Computed values

[BEEF-vdW + harmonic transition-state theory on rescaled rev-vdW-DF2 geometries and vibrations] outward silicon transport at the (111)-oriented platinum surface, 2.1 Si atoms/nm², from its most stable site up to 2.15 Å deep to that on the surface (remark: not checked against measurements; metastable, as a structure with a displaced host atom lies lower; a lower route may have been missed; a lower minimum on the inner side makes the barrier from there higher; the saddle leads to a state with a displaced host atom): common logarithm of the first-order rate constant (s⁻¹) at 200 °C = 5.7, common logarithm of the first-order rate constant (s⁻¹) at 300 °C = 7.0, common logarithm of the first-order rate constant (s⁻¹) at 400 °C = 7.9
[RPBE + harmonic transition-state theory on rescaled rev-vdW-DF2 geometries and vibrations] inward diffusion of Cl at the Si-terminated TaSi2(10-12) surface, 1.0 Cl atoms/nm², from its most stable site on the surface to that up to 2.15 Å deep (remark: not checked against measurements; a host atom moved far off its site; the saddle leads to a state with a displaced host atom): common logarithm of the first-order rate constant (s⁻¹) at 200 °C = -60.5, common logarithm of the first-order rate constant (s⁻¹) at 300 °C = -47.8, common logarithm of the first-order rate constant (s⁻¹) at 400 °C = -38.9
[RPBE + harmonic transition-state theory on rescaled rev-vdW-DF2 geometries and vibrations] outward diffusion of H at the Mo(100) surface, the most weakly bound atom of an adsorbed layer of 10.1 H atoms/nm² (8 per cell), with the others left on the surface, from its most stable site up to 2.15 Å deep to that on the surface, no tunneling (remark: not checked against measurements; the saddle leads to a state with another adatom moved; almost no barrier, so only a formal rate): common logarithm of the first-order rate constant (s⁻¹) at 200 °C = 13.0, common logarithm of the first-order rate constant (s⁻¹) at 300 °C = 13.1, common logarithm of the first-order rate constant (s⁻¹) at 400 °C = 13.1
[r2SCAN+rVV10 + harmonic transition-state theory on rescaled rev-vdW-DF2 geometries and vibrations] outward diffusion of F at the Si/Ti-terminated TiSi(210) surface, axes b < c < a, the most weakly bound atom of an adsorbed layer of 5.1 F atoms/nm² (5 per cell), with the others left on the surface, from its most stable site up to 2.15 Å deep to that on the surface (remark: not checked against measurements): common logarithm of the first-order rate constant (s⁻¹) at 200 °C = 8.2, common logarithm of the first-order rate constant (s⁻¹) at 300 °C = 9.1, common logarithm of the first-order rate constant (s⁻¹) at 400 °C = 9.6
[RPBE + harmonic transition-state theory on rescaled rev-vdW-DF2 geometries and vibrations] F in-diffusion at Ni/Si-terminated NiSi(010), axes b < a < c, the most weakly bound atom of an adsorbed layer of 5.2 F atoms/nm² (3 per cell), with the others left on the surface, from its most stable site up to 2.15 Å deep to that 2.15 to 4.3 Å deep (remark: not checked against measurements; a host atom moved far off its site; metastable, as a structure with a displaced host atom lies lower; a whole plane shifted sideways, so it may depend on the slab's size): common logarithm of the first-order rate constant (s⁻¹) at 200 °C = 0.3, common logarithm of the first-order rate constant (s⁻¹) at 300 °C = 2.5, common logarithm of the first-order rate constant (s⁻¹) at 400 °C = 4.0
[BEEF-vdW + harmonic transition-state theory on rescaled rev-vdW-DF2 geometries and vibrations] nitrogen in-diffusion at Rh(100), the most weakly bound atom of an adsorbed layer of 5.2 N atoms/nm² (3 per cell), with the others left on the surface, from its most stable site on the surface to that up to 2.15 Å deep (remark: not checked against measurements): common logarithm of the first-order rate constant (s⁻¹) at 200 °C = -1.2, common logarithm of the first-order rate constant (s⁻¹) at 300 °C = 1.2, common logarithm of the first-order rate constant (s⁻¹) at 400 °C = 2.9
[RPBE + harmonic transition-state theory on rescaled rev-vdW-DF2 geometries and vibrations] outward O diffusion at RuAl(110) (Al/Ru termination), the most weakly bound atom of an adsorbed layer of 10.5 O atoms/nm² (8 per cell), with the others left on the surface, from its most stable site 2.15 to 4.3 Å deep to that up to 2.15 Å deep (remark: not checked against measurements): common logarithm of the first-order rate constant (s⁻¹) at 200 °C = 3.7, common logarithm of the first-order rate constant (s⁻¹) at 300 °C = 5.3, common logarithm of the first-order rate constant (s⁻¹) at 400 °C = 6.4
[transition-state theory on r2SCAN+rVV10] a-MgSiO3, reaction Mg-O + NH3 → Mg-NH2 + H-O of one molecule with one Mg-O bond, at one 2.19 Å bond picked as typical, with the attacked Mg bonded to 6 O, and the leaving O to 1 Si and 3 Mg at angles of 90°, 90° and 99° to the bond (remark: not checked against measurements; a learned potential made the glass; other bonds change too; may be several orders of magnitude too high; the search is unsure in glasses with a metal; includes the molecule's move from another atom, where it may react more easily; leaves out any barrier to the bond's final parting; a higher saddle may lie on the way; no tunnelling or back reaction): log10 of the rate constant in s⁻¹ from the pre-reaction complex at 25 °C = -33.3
[BEEF-vdW + harmonic transition-state theory on rescaled rev-vdW-DF2 geometries and vibrations] H diffusion into the Sc-terminated ScSi(010) surface, axes c < a < b, the most weakly bound atom of an adsorbed layer of 10.3 H atoms/nm² (6 per cell), with the others left on the surface, from its most stable site on the surface to that up to 2.15 Å deep, no tunneling (remark: not checked against measurements): common logarithm of the first-order rate constant (s⁻¹) at 200 °C = 2.0, common logarithm of the first-order rate constant (s⁻¹) at 300 °C = 4.0, common logarithm of the first-order rate constant (s⁻¹) at 400 °C = 5.4
[RPBE + harmonic transition-state theory on rescaled rev-vdW-DF2 geometries and vibrations] O migration (outward) at ZrSi2(021) (Si termination), axes c < a < b, 1.6 O atoms/nm², from its most stable site up to 2.58 Å deep to that on the surface (remark: not checked against measurements; a lower route may have been missed): common logarithm of the first-order rate constant (s⁻¹) at 200 °C = 3.7, common logarithm of the first-order rate constant (s⁻¹) at 300 °C = 5.4, common logarithm of the first-order rate constant (s⁻¹) at 400 °C = 6.5
[transition-state theory on r2SCAN+rVV10] a-Ta2O5, reaction Ta-O + CH3OH → Ta-OCH3 + H-O of one molecule with one Ta-O bond, at one 1.9 Å bond picked for a low transition state, with the attacked Ta bonded to 6 O, and the leaving O to 2 Ta at an angle of 130° to the bond (remark: not checked against measurements; a learned potential made the glass; other bonds change too; the search is unsure in glasses with a metal; the attacked bond doesn't fully break; no tunnelling or back reaction): log10 of the rate constant in s⁻¹ from the pre-reaction complex at 400 °C = 10.9, log10 per-bond rate (s⁻¹, equilibrated with 1 bar of gas, 400 °C) = 2.6, log10 of the rate constant in s⁻¹ from the pre-reaction complex at 900 °C = 11.9, log10 per-bond rate (s⁻¹, equilibrated with 1 bar of gas, 900 °C) = 2.9
[rev-vdW-DF2 + harmonic transition-state theory] O in-diffusion at Si/Ti-terminated Ti5Si3(0001), 2.1 O atoms/nm², from its most stable site up to 2.15 Å deep to that 2.15 to 4.3 Å deep (remark: not checked against measurements): common logarithm of the first-order rate constant (s⁻¹) at 200 °C = -15.3, common logarithm of the first-order rate constant (s⁻¹) at 300 °C = -10.4, common logarithm of the first-order rate constant (s⁻¹) at 400 °C = -7.0
[r2SCAN+rVV10 + harmonic transition-state theory on rescaled rev-vdW-DF2 geometries and vibrations] hydrogen in-diffusion at Ti(0001), 1.9 H atoms/nm², from its most stable site up to 2.15 Å deep to that 2.15 to 4.3 Å deep, no tunneling (remark: the same calculation in rev-vdW-DF2 missed its lab check; magnetic, but relaxed without spin): common logarithm of the first-order rate constant (s⁻¹) at 200 °C = 7.4, common logarithm of the first-order rate constant (s⁻¹) at 300 °C = 8.4, common logarithm of the first-order rate constant (s⁻¹) at 400 °C = 9.1
[RPBE + harmonic transition-state theory on rescaled rev-vdW-DF2 geometries and vibrations] S diffusion into the Si-terminated IrSi(011) surface, axes b < a < c, 1.3 S atoms/nm², from its most stable site up to 2.15 Å deep to that 2.15 to 4.3 Å deep (remark: not checked against measurements; metastable, as a structure with a displaced host atom lies over 1 eV lower; a whole plane shifted sideways, so it may depend on the slab's size): common logarithm of the first-order rate constant (s⁻¹) at 200 °C = -0.3, common logarithm of the first-order rate constant (s⁻¹) at 300 °C = 2.1, common logarithm of the first-order rate constant (s⁻¹) at 400 °C = 3.8
[RPBE + harmonic transition-state theory on rescaled rev-vdW-DF2 geometries and vibrations] S in-diffusion at Al/Rh-terminated RhAl(110), 1.3 S atoms/nm², from its most stable site on the surface to that 2.15 to 4.3 Å deep (remark: not checked against measurements; the saddle leads to a state with a displaced host atom): common logarithm of the first-order rate constant (s⁻¹) at 200 °C = -54.0, common logarithm of the first-order rate constant (s⁻¹) at 300 °C = -42.4, common logarithm of the first-order rate constant (s⁻¹) at 400 °C = -34.2
[transition-state theory on r2SCAN+rVV10] a-Zr2Al2O7, reaction Zr-O + H2 → Zr-H + H-O of one molecule with one Zr-O bond, at one 2.17 Å bond picked as typical, with the attacked Zr bonded to 7 O, and the leaving O to 1 Al and 2 Zr at angles of 97° and 107° to the bond (remark: not checked against measurements; a learned potential made the glass; other bonds change too; the search is unsure in glasses with a metal; rough, as the saddle's unstable mode wasn't resolved; the attacked bond doesn't fully break; no tunnelling or back reaction): log10 of the rate constant in s⁻¹ from the pre-reaction complex at 400 °C = -0.5, log10 per-bond rate (s⁻¹, equilibrated with 1 bar of gas, 400 °C) = -11.8, log10 of the rate constant in s⁻¹ from the pre-reaction complex at 900 °C = 4.9, log10 per-bond rate (s⁻¹, equilibrated with 1 bar of gas, 900 °C) = -4.2